Relaxed structures from a DFT study of Sc(MeCp)3 adsorbed on Al/Sc-terminated Al3Sc(111) precovered with 2.0 (MeCp) per nm²

They can include metastable forms and reference structures, such as a clean host or a free molecule. Learned potentials proposed many of the starting structures, and made any amorphous part.

A slab (Al84C42H49Sc29), relaxed in rev-vdW-DF2 with the first 56 atoms held:
204
Lattice="15.3199 0 0 -7.66 13.2674 0 0 0 30" pbc="T T F"
Sc 0 0 6
Al 7.66 0 6
Al 2.736 0.948 6
Al 10.396 0.948 6
Sc 5.471 1.895 6
Al 13.131 1.895 6
Al 0.547 2.843 6
Al 8.207 2.843 6
Al 3.283 3.791 6
Sc 10.943 3.791 6
Al -1.641 4.738 6
Al 6.019 4.738 6
Sc 1.094 5.686 6
Al 8.754 5.686 6
Al -3.83 6.634 6
Al 3.83 6.634 6
Al -1.094 7.581 6
Sc 6.566 7.581 6
Al 1.641 8.529 6
Al 9.301 8.529 6
Sc -3.283 9.477 6
Al 4.377 9.477 6
Al -0.547 10.424 6
Al 7.113 10.424 6
Al -5.471 11.372 6
Sc 2.189 11.372 6
Al -2.736 12.32 6
Al 4.924 12.32 6
Al 6.019 0.316 8.364
Al 13.678 0.316 8.364
Al 1.094 1.264 8.364
Sc 8.754 1.264 8.364
Al 3.83 2.211 8.364
Al 11.49 2.211 8.364
Sc -1.094 3.159 8.364
Al 6.566 3.159 8.364
Al 1.641 4.107 8.364
Al 9.301 4.107 8.364
Sc 4.377 5.054 8.364
Al 12.037 5.054 8.364
Al -0.547 6.002 8.364
Al 7.113 6.002 8.364
Al 2.189 6.95 8.364
Sc 9.848 6.95 8.364
Al -2.736 7.897 8.364
Al 4.924 7.897 8.364
Sc 0 8.845 8.364
Al 7.66 8.845 8.364
Al -4.924 9.793 8.364
Al 2.736 9.793 8.364
Al -2.189 10.74 8.364
Sc 5.471 10.74 8.364
Al 0.547 11.688 8.364
Al 8.207 11.688 8.364
Sc -4.377 12.636 8.364
Al 3.283 12.636 8.364
Sc 12.036 0.635 10.735
Sc 2.192 2.539 10.7
Sc 7.669 4.437 10.709
Al 10.397 5.407 10.744
Sc -2.186 6.314 10.721
Al 0.534 7.296 10.749
Sc 3.277 8.214 10.718
Sc 8.76 10.114 10.71
Sc -1.087 12.015 10.726
Al 4.387 0.649 10.816
Al -0.542 1.569 10.829
Al 7.103 1.594 10.838
Al 9.822 2.499 10.771
Al 4.933 3.448 10.793
Al 12.624 3.469 10.763
Al -0.026 4.397 10.755
Al 2.784 5.366 10.754
Al 5.474 6.328 10.827
Al 8.185 7.272 10.804
Al -4.361 8.216 10.822
Al 6.019 9.144 10.81
Al -1.648 9.167 10.833
Al 1.064 10.076 10.77
Al -3.818 11.03 10.789
Al 3.872 11.049 10.755
Al 6.572 12.018 10.834
Al -6.043 12.967 10.794
Al 1.636 12.992 10.762
Al 5.942 4.679 13.043
Sc 1.091 5.692 13.034
Sc 2.193 11.372 13.048
Al -2.805 12.303 13.031
Al 2.718 0.906 13.055
Al 0.516 2.914 13.136
Sc 10.953 3.797 13.053
Al 8.85 5.681 13.112
Al 3.767 6.577 13.143
Al 11.451 6.581 13.148
Al -1.006 7.586 13.124
Al 9.299 8.465 13.052
Al 4.362 9.539 13.142
Al 7.047 10.403 13.088
Al -5.447 11.441 13.055
Al 4.87 12.258 13.128
Al 7.768 0.002 13.166
Al 13.112 2.001 13.165
Al 8.269 2.841 13.155
Al 3.265 3.845 13.169
Al -0.476 10.409 13.197
Al 10.404 0.96 13.308
Al -1.637 4.753 13.283
Al 1.638 8.532 13.264
Sc 15.279 0.029 13.649
Sc 6.522 7.543 13.6
Sc -3.276 9.456 13.614
Sc 5.488 1.848 13.653
H 7.139 5.106 15.597
C 6.833 6.148 15.648
C 4.702 0.693 15.746
C -4.554 9.148 15.75
H -3.611 13.096 15.705
C 14.045 0.531 15.837
C 6.119 0.657 15.83
C 4.294 2.05 15.845
H 4.595 6.028 15.817
C 5.499 6.634 15.771
H 8.793 7.179 15.838
C 7.711 7.255 15.783
C -3.514 8.174 15.806
H 9.698 8.954 15.78
C -3.956 10.43 15.831
H 5.865 11.622 15.777
C 6.627 12.397 15.782
H 13.064 1.001 15.889
H 3.271 2.416 15.888
H -3.649 7.096 15.898
C -2.549 10.252 15.924
H 8.539 11.237 15.918
H -4.496 11.368 15.907
C 8.03 12.196 15.862
H -0.917 13.032 15.873
C 0.985 0.205 15.978
C -0.027 1.201 15.99
C 6.596 1.984 16.017
C 5.464 2.842 16.002
H 1.094 3.063 16.023
H -0.666 3.27 16.045
H 8.337 3.285 16.017
C 5.547 8.037 15.989
C 6.919 8.42 15.968
H -0.105 8.771 15.964
C -2.273 8.854 15.951
H 8.702 1.556 16.084
H -0.906 7.181 16.061
H 3.435 8.494 16.053
H 4.482 9.927 16.122
H -1.813 11.036 16.09
H 2.041 0.391 16.156
H 5.472 3.911 16.194
H 7.289 9.422 16.177
C 7.993 2.323 16.426
C 0.156 2.63 16.403
C -0.976 8.235 16.372
C 4.392 8.877 16.44
H 11.577 3.724 16.54
H 9.189 4.943 16.874
H 10.904 1.311 16.995
C 11.385 4.594 17.166
C 10.125 5.232 17.343
H 8.064 2.383 17.528
H 0.185 2.694 17.506
H -0.897 8.26 17.473
H 4.335 8.868 17.543
H 13.207 2.681 17.945
C -2.986 5.306 17.937
H 3.818 13.158 17.885
C 10.912 0.833 17.988
H -1.924 5.084 18.022
H 9.876 0.567 18.244
C 10.316 6.343 18.191
H 7.043 4.471 18.364
H 7.532 6.176 18.485
H 9.55 7.051 18.492
C -3.65 6.374 18.605
C 12.684 2.515 18.881
H -2.909 8.369 18.925
C 11.532 1.709 19.035
C 7.248 5.29 19.07
C -3.014 7.418 19.474
Sc 10.732 4.15 19.588
H 6.294 5.528 19.57
H -2.01 7.11 19.803
C 12.994 3.111 20.124
C 8.281 4.906 20.084
H 7.912 2.707 20.31
H -1.496 3.786 20.326
C 11.159 1.771 20.406
H -3.614 7.631 20.372
C 8.453 3.597 20.631
H 9.231 6.841 20.665
H 10.326 1.229 20.847
C 9.132 5.769 20.811
C 12.058 2.631 21.08
C 9.345 3.68 21.724
C 9.813 5.01 21.803
H 12.051 2.874 22.14
H 9.656 2.858 22.358
H 10.522 5.4 22.532

A slab (Al84C24H28Sc28), relaxed in rev-vdW-DF2 with the first 56 atoms held:
164
Lattice="15.3199 0 0 -7.66 13.2674 0 0 0 30" pbc="T T F"
Sc 0 0 6
Al 7.66 0 6
Al 2.736 0.948 6
Al 10.396 0.948 6
Sc 5.471 1.895 6
Al 13.131 1.895 6
Al 0.547 2.843 6
Al 8.207 2.843 6
Al 3.283 3.791 6
Sc 10.943 3.791 6
Al -1.641 4.738 6
Al 6.019 4.738 6
Sc 1.094 5.686 6
Al 8.754 5.686 6
Al -3.83 6.634 6
Al 3.83 6.634 6
Al -1.094 7.581 6
Sc 6.566 7.581 6
Al 1.641 8.529 6
Al 9.301 8.529 6
Sc -3.283 9.477 6
Al 4.377 9.477 6
Al -0.547 10.424 6
Al 7.113 10.424 6
Al -5.471 11.372 6
Sc 2.189 11.372 6
Al -2.736 12.32 6
Al 4.924 12.32 6
Al 6.019 0.316 8.364
Al 13.678 0.316 8.364
Al 1.094 1.264 8.364
Sc 8.754 1.264 8.364
Al 3.83 2.211 8.364
Al 11.49 2.211 8.364
Sc -1.094 3.159 8.364
Al 6.566 3.159 8.364
Al 1.641 4.107 8.364
Al 9.301 4.107 8.364
Sc 4.377 5.054 8.364
Al 12.037 5.054 8.364
Al -0.547 6.002 8.364
Al 7.113 6.002 8.364
Al 2.189 6.95 8.364
Sc 9.848 6.95 8.364
Al -2.736 7.897 8.364
Al 4.924 7.897 8.364
Sc 0 8.845 8.364
Al 7.66 8.845 8.364
Al -4.924 9.793 8.364
Al 2.736 9.793 8.364
Al -2.189 10.74 8.364
Sc 5.471 10.74 8.364
Al 0.547 11.688 8.364
Al 8.207 11.688 8.364
Sc -4.377 12.636 8.364
Al 3.283 12.636 8.364
Sc 12.034 0.632 10.734
Sc 2.189 2.531 10.732
Sc 7.67 4.429 10.709
Al 2.775 5.376 10.743
Sc -2.18 6.324 10.701
Al 0.537 7.306 10.748
Sc 3.278 8.219 10.716
Sc 8.76 10.118 10.723
Sc -1.086 12.004 10.701
Al 4.389 0.647 10.822
Al -0.561 1.618 10.759
Al 7.081 1.58 10.806
Al 9.855 2.532 10.833
Al 4.933 3.472 10.833
Al 12.574 3.48 10.83
Al -0.028 4.39 10.763
Al 10.413 5.356 10.805
Al 5.481 6.343 10.818
Al 8.188 7.281 10.799
Al -4.348 8.229 10.803
Al -1.651 9.17 10.831
Al 6.022 9.156 10.837
Al 1.072 10.084 10.754
Al -3.816 11.053 10.83
Al 3.871 11.052 10.763
Al 6.544 11.992 10.751
Al -5.975 12.95 10.75
Al 1.622 12.996 10.753
Sc -0.005 0.019 13.045
Sc 1.097 5.701 13.032
Al 9.36 8.479 13.034
Sc 2.186 11.38 13.041
Al 2.678 0.879 13.122
Al 10.326 0.881 13.118
Al 8.156 2.766 13.07
Al 3.246 3.908 13.1
Al 5.972 4.795 13.092
Al 8.79 5.752 13.056
Al 3.803 6.606 13.139
Al 11.458 6.626 13.069
Al -0.467 10.41 13.131
Al 7.069 10.538 13.128
Al -2.773 12.36 13.086
Al 7.682 0.002 13.179
Al 13.219 1.909 13.159
Al -1.581 4.73 13.156
Al -1.011 7.574 13.152
Al 1.64 8.544 13.25
Al 4.344 9.574 13.157
Al -5.481 11.439 13.165
Al 0.543 2.862 13.277
Al 4.919 12.337 13.299
Sc 10.934 3.767 13.601
Sc 6.557 7.644 13.64
Sc -3.237 9.477 13.64
Sc 5.396 1.935 13.674
H 2.812 2.345 15.628
H 9.268 1.928 15.668
C 3.892 2.208 15.686
C 9.992 2.738 15.697
H 4.64 4.31 15.74
C 7.448 8.696 15.742
H 8.188 9.494 15.729
C 11.402 2.586 15.815
C 4.859 3.246 15.763
C 9.699 4.127 15.753
H 8.706 4.571 15.77
C 7.703 7.302 15.849
C -4.237 8.807 15.843
C 6.038 8.882 15.823
C -4.159 10.224 15.848
C 4.565 0.972 15.896
H 11.933 1.638 15.9
C 10.928 4.822 15.921
H 8.678 6.827 15.902
H 10.173 8.22 15.894
C -2.911 8.296 15.881
H 5.529 9.843 15.875
C -2.781 10.579 15.895
H -4.998 10.915 15.91
H -0.448 12.731 15.903
H 4.069 0.01 15.989
C 6.122 2.644 16.011
C 11.984 3.875 15.988
C 6.457 6.638 15.982
H -2.623 7.251 15.975
C 5.419 7.614 15.993
H 3.324 8.157 15.988
H -0.074 8.406 15.972
C -2.005 9.39 15.961
H -2.378 11.58 16.002
C 5.944 1.236 16.121
H -1.23 3.387 16.063
H -1.569 5.128 16.142
H 11.03 5.892 16.089
H 3.615 6.408 16.113
H 0.013 10.178 16.064
H 7.056 3.167 16.201
H 6.325 5.576 16.17
C 3.997 7.395 16.413
C -0.571 9.3 16.38
C -1.936 4.137 16.45
C 6.973 0.266 16.622
H 7.915 0.78 16.857
H 3.922 7.46 17.512
H -0.517 9.241 17.481
H -1.038 13.05 17.549
H -1.897 4.096 17.553
